* pentatantalum trisilicide (101) on a trigonal silica(10-10) substrate: r2SCAN+rVV10 shortest distance across 1.89 Å
* TiTc(100) on a bismuth trifluoride (010) substrate: r2SCAN+rVV10 shortest distance across 1.95 Å, interface dipole -1.80 eV
* scandium nitride (100) on a SrTa₄O₁₁(10-12) substrate: r2SCAN+rVV10 shortest distance across 1.96 Å
* gold(111) on a trigonal lanthanum oxide (0001) substrate: r2SCAN+rVV10 shortest distance across 2.40 Å, interface dipole 1.17 eV
* aluminum(110) on a zinc silicon arsenide (110) substrate: r2SCAN+rVV10 shortest distance across 2.49 Å, interface dipole -0.698 eV
* holmium monotelluride (100) on a thorium oxyselenide (001) substrate: r2SCAN+rVV10 shortest distance across 2.84 Å, interface dipole -1.55 eV
* antimony trisulfide (101) on a silicon(100) substrate, fit 4: r2SCAN+rVV10 shortest distance across 2.11 Å, interface dipole 0.164 eV
* ZrRh₃(110) on a BiAlO₃(11-20) substrate: r2SCAN+rVV10 shortest distance across 2.07 Å
* La₂BiO₂(101) on an AlInAs₂(100) [zincblende (110)] substrate: r2SCAN+rVV10 shortest distance across 1.76 Å, interface dipole -2.47 eV
* Fm-3m LaTe(100) on P4/nmm PbBrF(001): r2SCAN+rVV10 shortest distance across 3.27 Å, interface dipole -1.16 eV
* I4/mmm VNi3(112) on P-3m1 SnS2(0001): r2SCAN+rVV10 shortest distance across 2.08 Å, interface dipole -0.571 eV
* MgB₉N(0001) on a trigonal silica(10-10) substrate: r2SCAN+rVV10 shortest distance across 1.42 Å